Crystal, Case, Functional, Remark, Initial-state part of the Zr 3d5/2 shift (relative to Zr bonded to 4 Cl in gaseous ZrCl4) [eV]
bare silicon (111) in the adatom and rest-atom (2×2) reconstruction, "Zr atom (in Cl3Zr; bonded to 3 Cl, and to 2 Si of the surface) of reacted ZrCl4 (split into Cl3Zr (on Si) and Cl (on Si)), coverage 0.65 per nm²", r²SCAN ΔSCF on r²SCAN+rVV10 geometries, not checked against measurements; the real surface's full reconstruction is left out; other products may be lower; less sure for a transition metal in a compound, -1.13